First-principles data

According to HSE06+D3, rhombohedral CIN (R3m, No. 160) has an effective mass of electrons of 0.89 mₑ. According to HSE06+D3(BJ), triclinic C32H22Br2O2 (P-1, No. 2) (at 2 GPa) (remark: doubtful) has an effective mass of electrons of 3.30 mₑ. According to HSE06, tetragonal Al2SSe2 (I41md, No. 109) (at 1 GPa) has an effective mass of electrons of 0.39 mₑ. According to rSCAN, trigonal ordered W0.5Mo0.5Se0.75Te1.25 (P3m1, No. 156) (remark: doubtful) has an effective mass of electrons of 0.84 mₑ. At the GLLB-SC level, hexagonal ZnSnSSe (P63mc, No. 186) (biaxially strained by +1% in the (0001) plane, cell otherwise fixed) (remark: doubtful) shows an effective mass of electrons of 0.47 mₑ. At the r2SCAN level, Y2TaNbN4O2 (Pm) (remark: doubtful) shows an effective mass of electrons of 1.13 mₑ. At the LDA level, orthorhombic TlAuSe (Cmcm, No. 63) (at the lattice parameters of KAuSe) (remark: doubtful: it relaxed to a cell whose proportions differ from the given one's by over 8%) shows an effective mass of electrons of 0.19 mₑ. According to r2SCAN, orthorhombic W2VReS8 (Imm2, No. 44) has an effective mass of electrons of 0.76 mₑ.